Calculations on the calcium lutetium iron oxide CaLuFeO4 [P4/nmm] with r²SCAN+U yield a max. atomic moment of 3.81 μ_B, a magnetization of 0.00 T and a FM stabilisation energy against the most favourable competing order of -262 meV per magnetic atom.
Calculations on BaCuO2 [Cmcm] with r²SCAN+rVV10 yield a max. atomic moment of 0.56 μ_B, a magnetization of 0.00 T and a FM stabilisation energy against the most favourable competing order of -6.1 meV per magnetic atom.
Calculations on the rubidium strontium ruthenium oxide RbSrRuO4 [P4/nmm] with DFT-r2SCAN yield a max. atomic moment of 1.29 μ_B, a magnetization of 0.00 T and a FM stabilisation energy against the most favourable competing order of -87 meV per magnetic atom.
With DFT-r2SCAN, we obtain for Gd2NF3 [Pmc21] (remark: the magnetic order is undecided) a max. atomic moment of 6.86 μ_B, a magnetization of 0.00 T and a FM stabilisation energy against the most favourable competing order of 0.0 meV per magnetic atom.
Calculations on the lithium chromium oxide LiCr2O4 [Imma] with r²SCAN+U yield a max. atomic moment of 2.37 μ_B, a magnetization of 0.00 T and a FM stabilisation energy against the most favourable competing order of -7.5 meV per magnetic atom.
Calculations on Ni4ZnGa [Amm2] with DFT-r2SCAN yield a max. atomic moment of 0.31 μ_B, a magnetization of 0.11 T, an abs(P(E_F)) of 45 % and a FM stabilisation energy against the most favourable competing order of 5 meV per magnetic atom.
With DFT-r2SCAN, we obtain for GdWRu2 intermetallic [Fm-3m] a max. atomic moment of 7.02 μ_B, a magnetization of 1.07 T, an abs(P(E_F)) of 47 % and a FM stabilisation energy against the most favourable competing order of 41 meV per magnetic atom.
With DFT-r2SCAN, we obtain for Mn5GeSb2 [P21/m] (remark: the magnetic order is undecided) a max. atomic moment of 4.08 μ_B, a magnetization of 0.00 T and an abs(P(E_F)) of 0.0 %.
With r²SCAN+U+rVV10, we obtain for the rubidium chromium fluoride RbCrF4 [P4/mbm] a max. atomic moment of 2.36 μ_B, a magnetization of 0.00 T and a FM stabilisation energy against the most favourable competing order of -8 meV per magnetic atom.
With DFT-r2SCAN, we obtain for ThMn2Be2 [I4/mmm] a max. atomic moment of 3.57 μ_B, a magnetization of 0.00 T, an abs(P(E_F)) of 0.0 % and a FM stabilisation energy against the most favourable competing order of -62 meV per magnetic atom.
Calculations on the lithium manganese oxide Li3Mn2O4 [P-42c] with DFT-r2SCAN yield a max. atomic moment of 3.99 μ_B, a magnetization of 0.12 T and a FM stabilisation energy against the most favourable competing order of -107 meV per magnetic atom.
Calculations on YMgCo2Ni2 intermetallic [Imm2] with DFT-r2SCAN yield a max. atomic moment of 1.63 μ_B, a magnetization of 0.46 T, an abs(P(E_F)) of 14 % and a FM stabilisation energy against the most favourable competing order of 33 meV per magnetic atom.
With DFT-r2SCAN, we obtain for Mn6P2Se3 [R3m] a max. atomic moment of 4.37 μ_B, a magnetization of 0.00 T and a FM stabilisation energy against the most favourable competing order of -239 meV per magnetic atom.
With r²SCAN+U, we obtain for Cs2FeSO4F2 [P21/m] (remark: the magnetic order is undecided) a max. atomic moment of 3.47 μ_B, a magnetization of 0.25 T and a FM stabilisation energy against the most favourable competing order of 0.0 meV per magnetic atom.
Calculations on the rubidium cobalt iron oxide RbCoFe3O7 [P3] with r²SCAN+U yield a max. atomic moment of 3.89 μ_B, a magnetization of 0.00 T and a FM stabilisation energy against the most favourable competing order of -324 meV per magnetic atom.
Calculations on Tl4Ti3F13 [C2] with r²SCAN+U yield a max. atomic moment of 0.70 μ_B, a magnetization of 0.10 T and a FM stabilisation energy against the most favourable competing order of 1 meV per magnetic atom.